DFT results

ZnSbP (space group P3m1, No. 156) by r2SCAN+rVV10 → mean density of states in a window of roughly ±0.2 eV centred on EF 0.323 states/eV per atom, mean Fermi speed 9.174 10⁵ m/s, G_VRH 33.64 GPa, aggregate Young's modulus Y (VRH) 87.59 GPa, stiffness matrix element C11 129.5 GPa, stiffness matrix element C12 37.77 GPa
niobium monoxide (NbO) (space group Pm-3m, No. 221), uniaxially strained by +1% along [111] by DFT-HSE06 → mean density of states in a window of roughly ±0.2 eV centred on EF 0.233 states/eV per atom, E_strained − E_unstrained 1.337 meV atom⁻¹, uniaxial normal stress (compression negative) 3.529 GPa
Mn2Fe2PdPt (space group P2/m, No. 10), with the lattice vectors of Mn2Fe2PdNi by DFT-r2SCAN → mean density of states in a window of roughly ±0.2 eV centred on EF 0.623 states/eV per atom, spin polarization near EF -47.98 %, maximum local spin moment 3.644 μ_B
SiGe8C (space group R3m, No. 160) by DFT-HSE06 → mean density of states in a window of roughly ±0.2 eV centred on EF 0.049 states/eV per atom
cobalt monosilicide (CoSi) (space group Pnma, No. 62) by DFT-HSE06 → mean density of states in a window of roughly ±0.2 eV centred on EF 0.155 states/eV per atom
α-TiAu, uniaxially strained by +0.8% along [001] by r2SCAN+SOC → mean density of states in a window of roughly ±0.2 eV centred on EF 0.505 states/eV per atom, mean Fermi speed 4.355 10⁵ m/s, E_strained − E_unstrained 0.403 meV atom⁻¹, uniaxial normal stress (compression negative) 0.976 GPa
AgCu2Zn4 (space group I4/mmm, No. 139) by DFT-HSE06 → mean density of states in a window of roughly ±0.2 eV centred on EF 0.197 states/eV per atom
Nb4Al3 (space group P6/mmm) by HSEsol → mean density of states in a window of roughly ±0.2 eV centred on EF 0.611 states/eV per atom
nickel germanide (NiGe) (space group P63/mmc, No. 194), with the lattice vectors of NiSn by DFT (LDA) → mean density of states in a window of roughly ±0.2 eV centred on EF 0.622 states/eV per atom, mean Fermi speed 5.905 10⁵ m/s, maximum local spin moment 0.000 μ_B
ordered Zr2BTe0.5Se0.5 (space group P-6m2, No. 187) by TPSS → mean density of states in a window of roughly ±0.2 eV centred on EF 0.503 states/eV per atom
Zr3MnO (space group Pm-3m, No. 221), uniaxially strained by -1% along [110] by DFT-r2SCAN → mean density of states in a window of roughly ±0.2 eV centred on EF 0.713 states/eV per atom, spin polarization near EF -31.56 %, maximum local spin moment 4.095 μ_B, E_strained − E_unstrained 0.836 meV atom⁻¹, uniaxial normal stress (compression negative) -1.477 GPa
SrAuIn2Ge (space group I4mm), +1% uniaxial strain along [110], other dimensions held by OFR2 → mean density of states in a window of roughly ±0.2 eV centred on EF 0.252 states/eV per atom, E_strained − E_unstrained 0.764 meV atom⁻¹, uniaxial normal stress (compression negative) 0.944 GPa
YAuIn (space group P-62m), on the lattice of YPdIn by DFT-r2SCAN (remark: doubtful) → mean density of states in a window of roughly ±0.2 eV centred on EF 0.295 states/eV per atom
MgHf2C (space group P63/mmc, No. 194), with the lattice vectors of MgTi2C by r2SCAN-L → mean density of states in a window of roughly ±0.2 eV centred on EF 0.735 states/eV per atom
Li3Cu (space group Pmm2, No. 25) by SOGGA → mean density of states in a window of roughly ±0.2 eV centred on EF 0.400 states/eV per atom, mean Fermi speed 7.059 10⁵ m/s
Pd3Cu5 (space group Cmmm, No. 65), uniaxially strained by +2.4% along [001] by DFT-HSE06 (remark: doubtful: it relaxed to a cell whose proportions differ from the given one's by over 8%) → mean density of states in a window of roughly ±0.2 eV centred on EF 0.227 states/eV per atom, E_strained − E_unstrained -1.802 meV atom⁻¹, uniaxial normal stress (compression negative) -1.222 GPa
Sc4BS3 (space group Cmmm, No. 65) by r2SCAN+rVV10 → mean density of states in a window of roughly ±0.2 eV centred on EF 0.245 states/eV per atom
AgAl (space group P42/mmc, No. 131) by DFT-HSE06 → mean density of states in a window of roughly ±0.2 eV centred on EF 0.252 states/eV per atom
ordered EuS0.25Se0.5Te0.25 (space group Cmmm, No. 65) by WC → mean density of states in a window of roughly ±0.2 eV centred on EF 1.775 states/eV per atom, spin polarization near EF 93.93 %, maximum local spin moment 6.753 μ_B
Hf3C2 (space group P-3m1), on the lattice of Sc3C2 by DFT-PBEsol → mean density of states in a window of roughly ±0.2 eV centred on EF 0.595 states/eV per atom
Zr2VFe3 (space group R-3m, No. 166), pressurized to 12 GPa by DFT-PBEsol → mean density of states in a window of roughly ±0.2 eV centred on EF 0.944 states/eV per atom, spin polarization near EF -21.40 %, maximum local spin moment 0.660 μ_B
NbIrCo (space group P63/mmc, No. 194), uniaxially strained by +1.2% along [11-20] by DFT-r2SCAN → mean density of states in a window of roughly ±0.2 eV centred on EF 0.745 states/eV per atom, E_strained − E_unstrained 2.185 meV atom⁻¹, uniaxial normal stress (compression negative) 4.240 GPa
WRuIr2 (space group P4/mmm, No. 123), with the lattice vectors of WRuNi2 by DFT-r2SCAN → mean density of states in a window of roughly ±0.2 eV centred on EF 0.393 states/eV per atom, mean Fermi speed 6.646 10⁵ m/s, directionally averaged bare plasma frequency 6.701 eV, in-plane Drude plasma frequency 6.549 eV, intraband plasma frequency ωp (E ∥ c) 6.994 eV, direction-averaged ρλ 9.466 10⁻¹⁶ Ω m²
Al4N3As (space group Pmm2), on the lattice of Ga4N3As by HSE12s → mean density of states in a window of roughly ±0.2 eV centred on EF 0.077 states/eV per atom